According to optB88-vdW, LaCu2ZnHg (F222) (remark: doubtful: it includes the strain energy of another functional's geometry) has an E_mix (ref. LaCu2Zn2 and LaCu2Hg2, both I4/mmm) of 8.004 meV/atom.